{"formula": "volume diffusion of aluminum in iridium", "xc": "DFT (PBEsol)", "remark": "the same calculation in r2SCAN missed its lab check", "overall diffusion activation energy (migration plus any defect formation) [eV]": 4.45}
{"formula": "Co diffusion along the Σ7 (0001) twist grain boundary in hcp Ru", "xc": "r2SCAN meta-GGA", "remark": "this method missed its lab check", "activation energy for diffusion along [3-1-20] (including any defect formation energy) [eV]": 3.45, "activation energy for diffusion along [-15-40] (including any defect formation energy) [eV]": 3.45, "activation energy difference relative to bulk diffusion, along the easiest direction [eV]": -1.35, "minimum Q_gb plus segregation energy, relative to lattice diffusion [eV]": -1.68}